Calculated properties

| Formula | Functional | Work of separation [J/m²] | Shortest distance across [Å] | Interface dipole [eV] |
|---|---|---|---|---|
| Ba₅Nb₄O₁₅(0001) [P-3m1] deposited on gold(I) bromide (001) [P4₂/ncm] | r2SCAN+rVV10 | 0.30 | 3.01 | -0.37 |